First-principles data

- Cr₃F₁₀HLi₁₃Mn₂Si₁₀ [P4mm]: r²SCAN shear elastic modulus 82 GPa, modulus of elasticity 193 GPa